Within GGA-PBEsol, a neutral O interstitial in La4Te2SeS (P2/m) (32-atom cell, from the pure elements) is found to have a ΔEf of -4.29 eV. A neutral Zr-on-As antisite defect (ZrAs) in As1 C2 Sb1 Zr4 (P-6m2) (32-atom cell, from the pure elements) was studied in GGA-PBEsol, where its ΔEf equals 4.02 eV. Neutral C in an interstitial position (C_i) in Hf2 N3 Sc2 (P-1) (28-atom cell, from the pure elements) was studied in r2SCAN+D3(BJ), where its ΔEf equals -2.30 eV. Neutral B in an interstitial position (B_i) in Cu1 In1 Pd2 (P4/mmm) (32-atom cell, from the pure elements) was studied in r2SCAN+SOC, where its ΔEf equals 0.64 eV. Within MACE-MPA-0 (machine-learned potential), a neutral Sn-on-Pb antisite defect (SnPb) in Pb2 S2 Sn1 Te1 (P-3m1) (24-atom cell, from the pure elements) is found to have a ΔEf of 0.21 eV. A neutral In vacancy in In2Se (P63/mmc) (24-atom cell, In-rich) was studied in GGA-PBEsol, where its ΔEf equals -0.09 eV. Neutral C in an interstitial position (C_i) in Mg8 Pt6 Sc1 (R-3) (30-atom cell, from the pure elements) was studied in HSE06 hybrid DFT (remark: doubtful: it includes the strain energy of another functional's geometry), where its ΔEf equals 2.89 eV. A neutral vacant Mo site (Va_Mo) (site 1 of 2) in Mo3 Te8 V1 (P-6m2) (36-atom cell, from the pure elements) was studied in r2SCAN meta-GGA (remark: doubtful: it includes the strain energy of another functional's geometry), where its ΔEf equals 3.80 eV. A neutral Ti-on-Al antisite defect (TiAl) in Al2 N1 Ti6 (P-3m1) (27-atom cell, from the pure elements) was studied in HSE06 hybrid DFT (remark: doubtful: it includes the strain energy of another functional's geometry), where its ΔEf equals 1.25 eV. Within MACE-MPA-0 (machine-learned potential), a neutral C-on-Se antisite defect (CSe) in C1 Se3 Te4 Y8 (R-3m) (32-atom cell, from the pure elements) is found to have a ΔEf of 2.66 eV. Within r2SCAN meta-GGA, a neutral Cu vacancy in MnNiCu2 (P4/mmm) (32-atom cell, from the pure elements) is found to have a ΔEf of 1.35 eV. A neutral Mo-on-Ir antisite defect (MoIr) (site 2 of 3) in Cr1 Ir5 Mo2 (Amm2) (32-atom cell, from the pure elements) was studied in r2SCAN+rVV10 (remark: doubtful: it includes the strain energy of another functional's geometry), where its ΔEf equals 0.83 eV. Within GGA-PBEsol, a neutral Na-on-Bi antisite defect (NaBi) in Bi1 Na1 O6 Sc2 (R3) (40-atom cell, from the pure elements) is found to have a ΔEf of 5.66 eV. Within HSE06 hybrid DFT, a neutral vacant Zn site (VZn) in Hg3 S2 Se2 Zn1 (Cmm2) (32-atom cell, from the pure elements) (remark: doubtful: it includes the strain energy of another functional's geometry) is found to have a ΔEf of 4.23 eV. Within GGA-PBEsol, a neutral vacant Ag site (VAg) (next to 5 Ag and 4 Ga) in Ag3 Ga2 Sr1 (P-1) (24-atom cell, from the pure elements) is found to have a ΔEf of 0.94 eV. A neutral Ru-on-In antisite in RuIn2 (P4/mmm) (24-atom cell, In-rich) was studied in r2SCAN+D3(BJ), where its ΔEf equals 2.71 eV. Neutral interstitial S (S_i) in Cd1 Cu2 S3 Se1 Sn1 (Cm) (32-atom cell, from the pure elements) was studied in GGA-PBEsol, where its ΔEf equals 1.47 eV. A neutral vacant Hf site (VHf) (10-fold site) in Fe1 Hf2 Si2 (C2/m) (30-atom cell, from the pure elements) was studied in r2SCAN meta-GGA, where its ΔEf equals 4.12 eV. Within HSE06 hybrid DFT, neutral interstitial S (S_i) in Cr4 Cu1 S8 Zn1 (F222) (28-atom cell, from the pure elements) (remark: doubtful: it includes the strain energy of another functional's geometry) is found to have a ΔEf of 2.53 eV. A neutral vacant Ge site (VGe) (next to 6 Hf and 3 Mo) in Ge1 Hf1 Mo1 (P31m) (27-atom cell, from the pure elements) was studied in PET-OMat-S (machine-learned potential), where its ΔEf equals 3.42 eV. Within MS-PBEl, neutral interstitial Hf (Hf_i) in As1 Ga1 Hf4 N2 (P-6m2) (32-atom cell, from the pure elements) (remark: doubtful: it includes the strain energy of another functional's geometry) is found to have a ΔEf of 2.03 eV. Within r2SCAN meta-GGA, a neutral Tl-on-Ca antisite defect (TlCa) in Ca1 Tl3 (Pm-3m) (32-atom cell, Ca-rich) is found to have a ΔEf of 1.84 eV. A neutral vacant Ta site (VTa) in Al1 Pd6 Ta1 (P4/mmm) (32-atom cell, from the pure elements) was studied in GGA-PBEsol, where its ΔEf equals 3.28 eV. Within r2SCAN meta-GGA, a neutral vacant Al site (VAl) (site 2 of 2) in Al3 Ba2 (P-1) (30-atom cell, Ba-rich) is found to have a ΔEf of 0.31 eV. Within r2SCAN meta-GGA, a neutral Ge vacancy (next to 4 Pt) in Ti3Pt2NiGe3 (P3m1) (36-atom cell, from the pure elements) is found to have a ΔEf of 4.02 eV. A neutral H interstitial in RhPd3Te6 (R3) (30-atom cell, from the pure elements) was studied in PET-OMAD-S (machine-learned potential), where its ΔEf equals 0.30 eV. A neutral Sn-on-Te antisite (site 1 of 3) in Pb5SnSe3Te3 (Cm) (36-atom cell, from the pure elements) was studied in DFT-LDA (remark: doubtful: it includes the strain energy of another functional's geometry), where its ΔEf equals 1.96 eV. Within SevenNet-0 (machine-learned potential), a neutral vacant Ni site (VNi) in Al4 Cu2 Ir1 Ni1 (Cmm2) (32-atom cell, from the pure elements) is found to have a ΔEf of 1.01 eV. Within MACE-MPA-0 (machine-learned potential), neutral B in an interstitial position (B_i) in Cu2 O8 Sr5 (I4/mmm) (45-atom cell, from the pure elements) is found to have a ΔEf of -3.99 eV. Within r2SCAN meta-GGA, a neutral vacant H site (VH) in CsCl-type rubidium hydride (32-atom cell, Rb-rich) is found to have a ΔEf of 0.68 eV. Within r2SCAN meta-GGA, a neutral Ga vacancy in Ti3GaC (Pm-3m) (40-atom cell, from the pure elements) is found to have a ΔEf of 4.01 eV. Within r2SCAN meta-GGA, a neutral Bi-on-Ca antisite defect (BiCa) in Ag1 Bi1 Ca1 Sr1 (F-43m) (32-atom cell, from the pure elements) is found to have a ΔEf of 2.33 eV.